* TiRe2O6 [Pbcn]: r2SCAN+U density 9.13 g/cm³, energy above competing phases 79 meV/atom
* Ti3Ga2B4 [P-3m1]: DFT (r2SCAN) magnetic moment 0.00 μB/atom
* MgAs2O6 [P-31m]: r2SCAN+rVV10 bulk modulus 157 GPa
* La2Co5Ga2 [R-3m], (10-17) surface: DFT (r2SCAN) surface energy 1.32 J/m2
* HfCu2As2 [P-3m1]: DFT (r2SCAN) formation energy -0.51 eV/atom
* Ti3GaN [Cmcm]: DFT (r2SCAN) magnetic moment 0.00 μB/atom
* Co2Ir3 [R-3m]: DFT (r2SCAN) shear modulus 184 GPa, Young's modulus 458 GPa
* Bi2Se [P-3m1], (0001)-oriented surface: DFT (PBEsol) surface energy 0.06 J/m2
* Ni26Pt5AuGe29Si2B [Pm], (011) surface, slab: large: RPBE adsorption energy of H2O by RPBE -0.09 eV, adsorption energy of NH3 by RPBE -0.80 eV, adsorption energy of H2O less that of NH3 by RPBE 0.71 eV
* Ba24Co7O36(NO4) [P-4m2]: r2SCAN+U (remark: the magnetic order is undecided) magnetic moment 0.08 μB/atom
* Bi3AsTe6 [R3m]: HSE06+D3 magnetic moment 0.00 μB/atom
* Cd3Ga3SbSi2O14 [P321], (10-10) surface: DFT (PBEsol) ionization potential 7.09 eV